| formula | symmetry | case | method | result |
|---|---|---|---|---|
| Ti₂FeIr₂CuGa₂ | P-4m2 | -1% (001) biaxial strain | PBEsol+DMFT | largest lasting moment of a d shell in the paramagnet 0.897 μB; largest instantaneous moment of a d shell 1.879 μB; mass enhancement of the quasiparticles 1.794 |
| Mg₄ZnSe₅ | R-3m | at the lattice parameters of Cd₄ZnSe₅ | BEEF-vdW | calculated smallest direct gap 1.271 eV |